First-principles data

## NiO(100) from a bare start, with 5.8 O per nm² substituted, each by 2 Cl, A = 1.38 nm² per surface cell
r2SCAN+rVV10 results
remark: a rebuilt layer, which a real surface needn't reach; from a provisional projection
average ICOHP of the Cl-Ni bonds for added Cl coordinated to 3 Ni: -1.46 eV
mean ICOBI per Cl–Ni bond, added Cl with 3 Ni neighbors: 0.24

## initially unpassivated nickel (111) surface with chlorine adsorbed to an areal density of 4.8 atoms/nm², A = 0.62 nm² per surface cell
r2SCAN+rVV10 results
remark: from a provisional projection; its electronic state is in doubt
mean ICOHP per Cl–Ni bond for Cl adsorbed in an fcc hollow and coordinated to 3 Ni: -1.55 eV
mean Cl–Ni bond index ICOBI at the fcc adsorption site (added Cl coordinated by 3 Ni): 0.22

## Cl adsorbed on clean NiAl(110), coverage 1.1 nm⁻², A = 0.92 nm² per surface cell
r2SCAN+rVV10 results
remark: from a provisional projection
mean Cl-Ni ICOHP (added Cl bonded to 1 Al and 2 Ni): -0.90 eV
mean Cl-Ni bond order ICOBI (added Cl bonded to 1 Al and 2 Ni): 0.14
mean Cl-Al ICOHP (added Cl bonded to 1 Al and 2 Ni): -4.59 eV
mean Cl-Al bond order ICOBI (added Cl bonded to 1 Al and 2 Ni): 0.54